{"compound": "cubic MgS2", "space_group": "Pa-3", "system": "-2% (001) biaxial strain", "method": "PET-OMAD-S (machine-learned potential)", "strain energy per atom [meV per atom]": 6.260, "average in-plane stress (tensile positive) [GPa]": -2.793}
{"compound": "B2 PdAl", "space_group": "Pm-3m", "system": "+2.4% biaxial strain in the (001) plane", "method": "PBEsol", "remark": "doubtful: the k-mesh, or the interpolation on it, may be too coarse", "strain energy per atom [meV per atom]": 5.588, "average in-plane stress (tensile positive) [GPa]": 3.582}
{"compound": "monoclinic Ga2Li2Se3Te", "space_group": "C2", "system": "+2% (010) biaxial strain", "method": "PBEsol", "strain energy per atom [meV per atom]": 3.028, "average in-plane stress (tensile positive) [GPa]": 0.974}
{"compound": "Sc2InAl3N6", "space_group": "P-3m1", "system": "+1.6% biaxial strain in the (0001) plane", "method": "PBEsol", "strain energy per atom [meV per atom]": 8.175, "average in-plane stress (tensile positive) [GPa]": 8.195}